Formula  Symmetry  Functional  Absorption cross section per particle volume (C$_{abs}$/V) for a small sphere immersed in water, 400 to 700 nm [μm²/μm³]  Absorption cross section per particle volume (C$_{abs}$/V) for a small sphere immersed in water, 700 to 1350 nm [μm²/μm³]
La2GeTe  R-3m  r2SCAN+rVV10  13  6.2
Au2P2S6  C2/m  r2SCAN+rVV10  8.2  8.7
LaPd$_5$Al$_2$  No. 71  r2SCAN  16  5.3
CrPd$_3$Pt$_4$  No. 139  r2SCAN  12  2.7
Rh2In  Pnma  r2SCAN  16  3.2
Zr3NiO  Cmcm  r2SCAN  15  5.0
MgPd$_2$Ga$_2$  No. 127  r2SCAN  19  5.3
La$_3$Ru$_2$Pd  No. 123  r2SCAN  13  5.1
Ta2NbSe6  C2/m  r2SCAN+rVV10  19  5.9
Sc$_5$Pb$_3$  No. 193  r2SCAN  16  3.8
antiperovskite Ni$_3$CdN  -  r2SCAN  16  9.9
BaNiSb  No. 198  r2SCAN+rVV10  23  5.8
ScV$_2$Al$_4$  No. 139  r2SCAN  14  3.9
Sc$_5$RhZn$_4$  No. 123  r2SCAN  19  8.1
Sc$_2$W$_3$Si$_4$  No. 14  r2SCAN  13  4.7
IrBe$_2$  No. 63  r2SCAN  14  6.5